We ran PW91 on a nanosheet of PbO (+1% biaxial strain in its plane) and found that its calculated smallest valence-to-conduction band gap at the same k-point is 2.907 eV.